Compound; Case; Method; Rh–O(carboxy) WBI; Rh–N(amino) WBI; min. Rh–O(aqua) Wiberg bond order (WBO); Highest WBI among the Rh–H2O bonds
Rh(C₂H₄NO₂)(H₂O)₄²⁺ (aq); "octahedral, singlet, ligand bound by 1 amine N and 1 carboxyl O; ligand, in any protonation state: glycinate"; ωB97M-V/SMD//B3LYP-D4 with no outer waters; 0.49; 0.53; 0.27; 0.35